Calculated properties

1. AlGaO3 (R3c): PBEsol highest zone-centre vibration of the computed cell 701.8 cm⁻¹, energy of mixing from Al2O3 and Ga2O3 in the R-3c structure 4.057 meV/atom
2. CsRbAgSbI6 (P4mm): PET-MAD-S 1.6 (machine-learned potential) highest zone-centre vibration of the computed cell 135.6 cm⁻¹
3. ordered AlAs0.5P0.5 (P-4m2): r²SCAN highest zone-centre vibration of the computed cell 416.3 cm⁻¹, energy of mixing from AlP and AlAs in the F-43m structure 6.905 meV/atom
4. 3C-silicon carbide (F-43m): WC highest zone-centre vibration of the computed cell 817.6 cm⁻¹, energy of mixing from Si and C in the Fd-3m structure -264.8 meV/atom
5. ordered ZnSe0.75S0.25 (P-43m): PBE highest zone-centre vibration of the computed cell 268.8 cm⁻¹, energy of mixing from ZnS and ZnSe in the F-43m structure 7.340 meV/atom
6. SnGe2O6 (C222): LDA highest zone-centre vibration of the computed cell 1031 cm⁻¹
7. carbon (Fd-3m): MACE-MPA-0 (machine-learned potential) highest zone-centre vibration of the computed cell 1176 cm⁻¹
8. A15 Nb3In: PET-MAD-S 1.6 (machine-learned potential) highest zone-centre vibration of the computed cell 201.8 cm⁻¹
9. ordered Cd0.25Hg0.75Te (P-43m): optB88-vdW highest zone-centre vibration of the computed cell 134.1 cm⁻¹, energy of mixing from CdTe and HgTe in the F-43m structure 2.840 meV/atom
10. Tl2Ga2TeSe3 (Fmm2): SevenNet-l3i5 (machine-learned potential) highest zone-centre vibration of the computed cell 244.6 cm⁻¹, energy of mixing from TlGaTe2 and TlGaSe2 in the I4/mcm structure 2.999 meV/atom
11. Sr4Sc2TaNbO12 (I4/mmm): MACE-MPA-0 (machine-learned potential) highest zone-centre vibration of the computed cell 834.6 cm⁻¹
12. Zr3Si3N8 (Pm): PBEsol highest zone-centre vibration of the computed cell 992.9 cm⁻¹